First-principles data

When the GaBaGe(10-14) surface [#194] (GaGe-terminated, with GaGe and 4 Ba beneath) is calculated with r2SCAN meta-GGA, the γ_surf is 0.5 J/m².